Simulation summary

formula & case & functional & remark & result \\
\hline
clean C54-TiSi2(001) & surface Ti atom (bonded to 8 Si, and to Cl and Mo of the adsorbate; level with the adsorbate-free surface's top heavy atom; one of 2 alike) beside reacted MoCl5 (split into Cl3Mo (on Si and Ti) and 2 × Cl (on Ti)), coverage 0.64 per nm² & r2SCAN on r2SCAN+rVV10 geometries & the thin slab distorts; the surface is metastable, as it has a lower form; may be in another magnetic state; other products may be lower; may include a change of magnetic state & Ti Bader charge (core-hole state, incl. hole charge) 0.97 e; Ti local magnetic moment (spin part, with core hole) -2.00 Bohr magnetons \\
clean Ge(100)-p(2×2) surface with asymmetric dimers & Ti atom (in C6H18N3Ti; bonded to 3 N, and to Ge of the surface) of the adsorbed product of the step Ti(NMe2)4 → Ti(NMe2)3* + NMe2*, coverage 0.78 per nm² & r2SCAN on r2SCAN+rVV10 geometries & the product may have lower forms & Ti Bader charge (ground state) 1.82 e \\
hydroxylated (001) face of anatase-phase TiO2 bearing 4.7 terminal OH groups per square nanometer & surface Ti atom (bonded to 5 O, and to Br of the adsorbate; 1.6 Å below the adsorbate-free surface's top heavy atom; one of 4 alike) beside intact adsorbed HfBr4, coverage 0.78 per nm² & r2SCAN on r2SCAN+rVV10 geometries & the real surface's full reconstruction is left out; less sure, as electrons probably drifted into a level that the hole pulls down & Ti Bader charge (core-hole state, incl. hole charge) 2.03 e \\
clean (100) surface of TiN & surface Ti atom (bonded to 5 N, and to F of the adsorbate; level with the adsorbate-free surface's top heavy atom; one of 4 alike) beside the adsorbed product of the step WF6 → WF5* + F*, coverage 0.86 per nm² & r2SCAN on r2SCAN+rVV10 geometries & the program warned about the relaxation's electronic state; the product may have lower forms & Ti Bader charge (ground state) 1.89 e; Ti Bader charge (core-hole state, incl. hole charge) 1.51 e; on-site spin magnetic moment μs of Ti (ground state, no core hole) -0.05 Bohr magnetons; Ti local magnetic moment (spin part, with core hole) -0.20 Bohr magnetons \\